compound	symmetry	system	functional	electronic density of states near the Fermi level (within about 0.2 eV) [states/eV per atom]	average Fermi velocity [10⁵ m/s]	E_strain [meV/atom]	mean in-plane stress σ∥ (positive = tensile) [GPa]
Pd1 Si2 Ti1	P4/mmm	-1% biaxial strain parallel to (001)	DFT (r2SCAN)	0.446	4.648	2.050	-2.507